{"formula": "Hf(NH2)Cp2Cl2 adsorbed on Hf/N-terminated HfN(100)", "xc": "rev-vdW-DF2", "remark": "an adsorbate's ring lies on the surface, and has nearly left its metal", "d_Hf–H of the adsorbed species [angstrom]": 2.13, "longest hafnium-chlorine bond length in the adsorbate [angstrom]": 2.63, "d_Hf–N of the adsorbed species [angstrom]": 2.21}